Computed values

Task: estimate the transition-state theory with Eckart tunneling on PBE0-D3(BJ)//ωB97X-D3(BJ) result for the gas-phase abstraction Pt(CH3)2(cod) + O → Pt(CH2)(CH3)(cod) + OH (cod: 1,5-cyclooctadiene) (remark: not checked against measurements).
Answer: base-10 logarithm of the limiting high-pressure rate constant k∞ in cm³ molecule⁻¹ s⁻¹ at 100 °C -10.5, base-10 logarithm of the limiting high-pressure rate constant k∞ in cm³ molecule⁻¹ s⁻¹ at 200 °C -10.8, base-10 logarithm of the limiting high-pressure rate constant k∞ in cm³ molecule⁻¹ s⁻¹ at 300 °C -11.0 and base-10 logarithm of the limiting high-pressure rate constant k∞ in cm³ molecule⁻¹ s⁻¹ at 400 °C -11.1

Q: What does transition-state theory with Eckart tunneling on PW6B95-D3(BJ)//ωB97X-D3(BJ) give for the gas-phase oxidative addition CuCp + SiH2Cl2 → Cu(SiH2Cl)CpCl (remark: the same calculation in ωB97M-V missed its lab check on rates; overstated, as the saddle lies below the reactants; may be far slower at low pressure)?
A: The base-10 logarithm of the limiting high-pressure rate constant k∞ in cm³ molecule⁻¹ s⁻¹ at 100 °C is -9.6, the base-10 logarithm of the limiting high-pressure rate constant k∞ in cm³ molecule⁻¹ s⁻¹ at 200 °C is -10.0, the base-10 logarithm of the limiting high-pressure rate constant k∞ in cm³ molecule⁻¹ s⁻¹ at 300 °C is -10.7 and the base-10 logarithm of the limiting high-pressure rate constant k∞ in cm³ molecule⁻¹ s⁻¹ at 400 °C is -11.2.

Task: estimate the transition-state theory with Eckart tunneling on ωB97M-V//ωB97X-D3(BJ) result for the gas-phase ligand exchange Cu(P(CH3)3)(acac) + SiH3N(CH3)2 → Cu(N(CH3)2)(P(CH3)3) + SiH3OC(CH3)(CHC(CH3)(O)) (acac: acetylacetonate) (remark: not checked against measurements; in ωB97M-V at 300 °C it's limited by the products' separation, so only an upper bound).
Answer: base-10 logarithm of the limiting high-pressure rate constant k∞ in cm³ molecule⁻¹ s⁻¹ at 100 °C -26.1, base-10 logarithm of the limiting high-pressure rate constant k∞ in cm³ molecule⁻¹ s⁻¹ at 200 °C -22.5, base-10 logarithm of the limiting high-pressure rate constant k∞ in cm³ molecule⁻¹ s⁻¹ at 300 °C -20.3 and base-10 logarithm of the limiting high-pressure rate constant k∞ in cm³ molecule⁻¹ s⁻¹ at 400 °C -19.3

Q: What does transition-state theory with Eckart tunneling on r²SCAN-D4//ωB97X-D3(BJ) give for TaF3I2 + HI → TaF2I3 + HF (gas-phase protonolysis) (remark: the same calculation in ωB97M-V missed its lab check on rates)?
A: The base-10 logarithm of the limiting high-pressure rate constant k∞ in cm³ molecule⁻¹ s⁻¹ at 100 °C is -18.6, the base-10 logarithm of the limiting high-pressure rate constant k∞ in cm³ molecule⁻¹ s⁻¹ at 200 °C is -17.6, the base-10 logarithm of the limiting high-pressure rate constant k∞ in cm³ molecule⁻¹ s⁻¹ at 300 °C is -17.0 and the base-10 logarithm of the limiting high-pressure rate constant k∞ in cm³ molecule⁻¹ s⁻¹ at 400 °C is -16.5.